formula; symmetry; theory; shortest distance between two atoms [Å]
In3Ga2P4Sb; Cm; HSE06; 2.367
YScO4; Cm; HSE06; 1.437